Formula; Space group; Case; Theory; Remark; Result
BaYMn2O5; P4/mmm, tetragonal; uniaxial strain ε = +1.2% along [001]; PET-OMat-S (machine-learned potential); not the ground state; "ΔE vs. the undeformed cell 0.900 meV/atom; uniaxial normal stress (compression negative) 1.655 GPa"
Ta3NbO10; Cm, monoclinic; ε_biax = -0.75% in the (100) plane; GGA-PBEsol; -; "ΔE vs. the undeformed cell 1.844 meV/atom; average in-plane normal stress (+ tensile, − compressive) -2.390 GPa"
ZrMoN2; R-3m, rhombohedral; ε_biax = -0.75% in the (0001) plane; PET-MAD-S 1.6 (machine-learned potential); -; "ΔE vs. the undeformed cell 1.269 meV/atom; average in-plane normal stress (+ tensile, − compressive) -2.377 GPa"
3C-SiC; -; ε_biax = -1% in the (001) plane; GFN1-xTB (tight binding); -; "ΔE vs. the undeformed cell 2.494 meV/atom; average in-plane normal stress (+ tensile, − compressive) -3.574 GPa"
GaAl5As6; Cm, monoclinic; uniaxial strain ε = +2% along [100]; GFN1-xTB (tight binding); -; "ΔE vs. the undeformed cell 2.125 meV/atom; uniaxial normal stress (compression negative) 1.547 GPa"
h-BN; P63/mmc; -1.5% biaxial strain in the (0001) plane, other dimensions held; rev-vdW-DF2; -; "ΔE vs. the undeformed cell 14.36 meV/atom; average in-plane normal stress (+ tensile, − compressive) -17.47 GPa"
BaCaTi2O6; P4/mmm, tetragonal; ε = +2% along [001], all other strain components zero; PET-OMAD-S (machine-learned potential); -; "ΔE vs. the undeformed cell 4.446 meV/atom; uniaxial normal stress (compression negative) 5.766 GPa"
HfW2Mo3N6; P-3m1; +1.5% biaxial strain in the (11-20) plane; PET-OMAD-S (machine-learned potential); -; "ΔE vs. the undeformed cell 9.418 meV/atom; average in-plane normal stress (+ tensile, − compressive) 9.650 GPa"
ScV2N2Br; P-6m2, hexagonal; uniaxial strain ε = +4.5% along [1-100]; PET-OMat-S (machine-learned potential); -; "ΔE vs. the undeformed cell 17.26 meV/atom; uniaxial normal stress (compression negative) 8.617 GPa"
δ3-MoN; -; +1.6% (0001) biaxial strain, out-of-plane dimension fixed; PET-OMat-S (machine-learned potential); -; "ΔE vs. the undeformed cell 10.26 meV/atom; average in-plane normal stress (+ tensile, − compressive) 9.792 GPa"
Ba3Ti2SnO9; Cmm2, orthorhombic; uniaxial strain ε = +1.2% along [010]; r²SCAN; -; "ΔE vs. the undeformed cell 1.586 meV/atom; uniaxial normal stress (compression negative) 3.223 GPa"
Li2PtF6; P4_2/mnm, tetragonal; ε_biax = +1% in the (001) plane; GGA-PBEsol; -; "ΔE vs. the undeformed cell 0.168 meV/atom; average in-plane normal stress (+ tensile, − compressive) 1.004 GPa"
GeSe2; -; 2D sheet, biaxially strained in plane by +0.8%; GGA-PBE; -; "ΔE vs. the undeformed cell 0.347 meV/atom; mean in-plane 2D stress (positive = tensile) 0.564 N/m"
AlBN2; R3m, rhombohedral; uniaxial strain ε = -0.5% along [0001]; PET-MAD-S 1.6+D3(BJ) (machine-learned potential); -; "ΔE vs. the undeformed cell 0.448 meV/atom; uniaxial normal stress (compression negative) -3.541 GPa"
Ba2Sb2O5; P2_1/c, monoclinic; ε_biax = -1% in the (001) plane; GGA-PBE; -; "ΔE vs. the undeformed cell 1.732 meV/atom; average in-plane normal stress (+ tensile, − compressive) -1.368 GPa"
Li2Sr6SbAsO12; R-3, rhombohedral; ε_biax = -0.8% in the (11-20) plane; r²SCAN; -; "ΔE vs. the undeformed cell 1.114 meV/atom; average in-plane normal stress (+ tensile, − compressive) -1.675 GPa"
NiSi2; Fm-3m, cubic; ε_biax = -1% in the (001) plane; GFN1-xTB (tight binding); -; "ΔE vs. the undeformed cell -0.029 meV/atom; average in-plane normal stress (+ tensile, − compressive) 0.037 GPa"
ZnSe; -; uniaxial strain ε = +1% along [111]; GGA-PBEsol; -; "ΔE vs. the undeformed cell 0.624 meV/atom; uniaxial normal stress (compression negative) 0.981 GPa"
Ba2ZrTiO6; P4/mmm, tetragonal; ε = +3% along [110], all other strain components zero; revTPSS; -; "ΔE vs. the undeformed cell 10.34 meV/atom; uniaxial normal stress (compression negative) 8.277 GPa"
β-Si3N4; -; ε = +1.6% along [0001], all other strain components zero; SevenNet-l3i5 (machine-learned potential); -; "ΔE vs. the undeformed cell 4.094 meV/atom; uniaxial normal stress (compression negative) 7.596 GPa"
Ga3Al2N2As3; R3m; -1.5% uniaxial strain along [0001]; MACE-MPA-0 (machine-learned potential); -; "ΔE vs. the undeformed cell 1.850 meV/atom; uniaxial normal stress (compression negative) -2.164 GPa"
CoNiSi4; C2/m, monoclinic; ε_biax = -3% in the (010) plane; PET-OMAD-S (machine-learned potential); -; "ΔE vs. the undeformed cell 24.26 meV/atom; average in-plane normal stress (+ tensile, − compressive) -10.69 GPa"
InGaAl2P4; Pm, monoclinic; +4.5% [001]/[100] shear strain; LDA; -; "ΔE vs. the undeformed cell 4.721 meV/atom; σ_shear 1.590 GPa"
Fe2PtNi5; Pmmm, orthorhombic; ε_biax = -1.2% in the (100) plane; PET-OMat-S (machine-learned potential); -; "ΔE vs. the undeformed cell 2.822 meV/atom; average in-plane normal stress (+ tensile, − compressive) -3.249 GPa"
rutile SnO2; P4_2/mnm, tetragonal; +2% (001) biaxial strain, out-of-plane dimension fixed; rigid-ion Morse (force field); -; "ΔE vs. the undeformed cell 13.76 meV/atom; average in-plane normal stress (+ tensile, − compressive) 8.751 GPa"
cubic BaTiO3; -; ε_biax = +2% in the (001) plane; GGA-PBE; -; "ΔE vs. the undeformed cell 9.024 meV/atom; average in-plane normal stress (+ tensile, − compressive) 5.529 GPa"
ZrTi3Si8; Amm2, orthorhombic; uniaxial strain ε = -0.75% along [100]; GGA-PBEsol; -; "ΔE vs. the undeformed cell 0.659 meV/atom; uniaxial normal stress (compression negative) -2.019 GPa"
WMo3S4Te4; P3m1, trigonal; uniaxial strain ε = -1.5% along [11-20]; rev-vdW-DF2; -; "ΔE vs. the undeformed cell 2.725 meV/atom; uniaxial normal stress (compression negative) -2.611 GPa"
β-Ti3Au; -; ε_biax = +0.8% in the (001) plane; PET-MAD-S 1.6 (machine-learned potential); -; "ΔE vs. the undeformed cell 1.768 meV/atom; average in-plane normal stress (+ tensile, − compressive) 2.130 GPa"
Zn3SiO5; P4/nmm; -1% biaxial strain in the (001) plane; GGA-PBE; -; "ΔE vs. the undeformed cell 1.509 meV/atom; average in-plane normal stress (+ tensile, − compressive) -2.056 GPa"
CuGaBr4; C2/m, monoclinic; uniaxial strain ε = -0.5% along [010]; LDA; -; "ΔE vs. the undeformed cell 0.107 meV/atom; uniaxial normal stress (compression negative) -0.306 GPa"
ZrO2; P42/nmc; -1.5% uniaxial strain along [110]; PET-MAD-S 1.6 (machine-learned potential); -; "ΔE vs. the undeformed cell 3.258 meV/atom; uniaxial normal stress (compression negative) -6.197 GPa"